DFT results

crystal, symmetry, method, calculated minimum direct band gap [eV]
orthorhombic GaAl2Sb3, #44, DSH, 1.738